First-principles data

Q: What does PET-OMAD-S (machine-learned potential) give for ordered ScAs0.75P0.25 (#221)?
A: The mean atomic volume is 19.4 Å3/atom.